a regular Hf atom (as a self-trapping site) near the interface of HfO2/SiO2 on Si(001) (model 2), 5.0 Å into the amorphous HfO2 from interface 2, the first interface of SiO2 with HfO2, at a site bonded to 6 O, Fermi level at the VBM of Si by HSE06 (remark: one site in one model; not checked against measurements) → formation energy from the neutral site as built (charge 0) 0.00 eV
clean nickel (111) surface, ordered monolayer of the amine C6H7N (R-NH2 → RNH2*, R = phenyl), 3.85 molecules/nm², 2 per cell by rev-vdW-DF2 → mean number of bonds to the surface 1 per molecule, mean bond length from the molecule's N to the surface's Ni 2.06 Å
oxygen vacancy with an added hydrogen atom near the interface of Al2O3 deposited on In0.5Ga0.5As(110), in amorphous Al2O3, 0.3 Å from interface 1, where Al2O3 meets the top (110) surface of In0.5Ga0.5As by r²SCAN (remark: one site in one model; the passivant doesn't stay bonded at the defect; its depth differs with its charge; this method missed its lab check) → O-H bond length (charge state +1) 0.973 Å, harmonic O-H stretch wavenumber (charge state +1) 3559 cm-1, anharmonic O-H stretch wavenumber (charge state +1) 3320 cm-1, harmonic O-D stretch wavenumber (charge state +1) 2591 cm-1, anharmonic O-D stretch wavenumber (charge state +1) 2465 cm-1
aqueous-phase scission of the Si-O linkage by H3PO4 in the Si(CH3)F2-OSiH3 cluster representing a low-κ SiCOH dielectric, 3 additional explicit H₂O, etchant at 1 mol L⁻¹, associative reaction path by r2SCAN-D4/SMD//B3LYP-D4 (remark: this method missed its lab check) → Gibbs energy of the reactant complex relative to the separated reactants (25 °C) 29.7 kJ/mol, Gibbs energy of the first transition state relative to the separated reactants (Si-O forms, 25 °C) 51.6 kJ/mol, Gibbs energy of the first intermediate relative to the separated reactants (adduct, 25 °C) 44.4 kJ/mol, Gibbs energy of the second transition state relative to the separated reactants (H transfer, 25 °C) 56.3 kJ/mol, Gibbs energy of the second intermediate relative to the separated reactants (adduct, 25 °C) 57.5 kJ/mol, Gibbs energy of the product complex relative to the separated reactants (25 °C) 29.1 kJ/mol